r2SCAN meta-GGA run on Ag4 Au5 Pt2 (space group C2/m, No. 12) finished: average QTAIM charge of Pt = -0.16 e, average QTAIM charge of Ag = 0.23 e, average QTAIM charge of Au = -0.12 e
r²SCAN+rVV10 run on K4 La3 Np1 Te8 (space group R-3m, No. 166) finished: average QTAIM charge of K = 0.80 e, average QTAIM charge of La = 1.76 e, average QTAIM charge of Np = 1.70 e, average QTAIM charge of Te = -1.27 e
r²SCAN+U run on Ag1 Cd2 Cu1 F8 (space group P-1, No. 2) finished: average QTAIM charge of Ag = 1.28 e, average QTAIM charge of Cu = 1.42 e, average QTAIM charge of Cd = 1.54 e, average QTAIM charge of F = -0.72 e
r2SCAN meta-GGA run on Ba2 La2 Mg2 O12 Ti1 W1 (space group P-3m1, No. 164) finished: average QTAIM charge of Ba = 1.59 e, average QTAIM charge of La = 2.18 e, average QTAIM charge of Mg = 1.76 e, average QTAIM charge of Ti = 2.33 e, average QTAIM charge of W = 3.11 e, average QTAIM charge of O = -1.37 e
r2SCAN meta-GGA run on At1 Ca2 N1 (space group R-3m, No. 166) finished: average QTAIM charge of Ca = 1.43 e, average QTAIM charge of N = -2.06 e, average QTAIM charge of At = -0.81 e
r²SCAN+rVV10 run on La2 Sb5 (space group P21/m, No. 11) finished: average QTAIM charge of La = 1.52 e, average QTAIM charge of Sb = -0.61 e
r2SCAN meta-GGA run on Ca2 Ge4 Pd1 Rh3 (space group P-4m2, No. 115) finished: average QTAIM charge of Ca = 1.43 e, average QTAIM charge of Rh = -0.86 e, average QTAIM charge of Pd = -0.56 e, average QTAIM charge of Ge = 0.07 e
r2SCAN meta-GGA run on Bi1 O4 Te1 (space group C2, No. 5) finished: average QTAIM charge of Bi = 2.05 e, average QTAIM charge of Te = 2.93 e, average QTAIM charge of O = -1.24 e
r2SCAN meta-GGA run on Ca1 Ga4 Nb2 (space group I4/mmm, No. 139) finished: average QTAIM charge of Ca = 1.33 e, average QTAIM charge of Nb = 0.59 e, average QTAIM charge of Ga = -0.62 e
r2SCAN meta-GGA run on Ag3 F12 Li4 Rb1 (space group Im-3, No. 204) finished: average QTAIM charge of Rb = 0.90 e, average QTAIM charge of Li = 0.92 e, average QTAIM charge of Ag = 1.34 e, average QTAIM charge of F = -0.72 e
r²SCAN+rVV10 run on ordered Ca3Sb0.5As1.5 (space group Cmc21, No. 36) finished: average QTAIM charge of Ca = 1.40 e, average QTAIM charge of Sb = -2.00 e, average QTAIM charge of As = -2.13 e
r2SCAN meta-GGA run on Mg2AuGe (space group P4/mmm) finished: average QTAIM charge of Mg = 1.60 e, average QTAIM charge of Au = -1.80 e, average QTAIM charge of Ge = -1.41 e